Computed values

r2SCAN+D3(BJ)-ATM+SOC run on CsYSeTe in R3m, rhombohedral finished: E_form = -1.85 eV atom⁻¹
PET-OMat-S (machine-learned potential) run on Ti3Co2Cu in P-3m1, trigonal finished: E_form = -0.27 eV atom⁻¹
GGA-PBEsol run on Y2VPt3 in R-3m, rhombohedral finished: transverse elastic wave velocity in the polycrystal = 2.399 km s⁻¹, ΘD (elastic) = 304.7 K
HSE run on MgHg4STe4 in I-4m2, tetragonal, biaxially strained by -1.5% in the (001) plane finished: computed bandgap energy = 0.47 eV